{"compound": "N_O defect near the interface between amorphous SiO2 and the amorphous InGaZnO4 beneath it", "system": "a-InGaZnO4 side, 3.0 Å from interface 1, local coordination 1 Ga + 1 In + 2 Zn", "method": "HSE06 hybrid DFT", "remark": "one site in one model; the glass itself may hold the carrier; includes a wider rearrangement of the stack; not converged with the cell's size; an unsure charge correction; this method missed its lab check", "transition level above valence band of amorphous InGaZnO4 (+5/-1) [eV]": 2.33, "transition level below conduction band of amorphous InGaZnO4 (+5/-1) [eV]": 0.30, "transition level above valence band of amorphous SiO2 (+5/-1) [eV]": 2.70, "transition level below conduction band of amorphous SiO2 (+5/-1) [eV]": 4.77}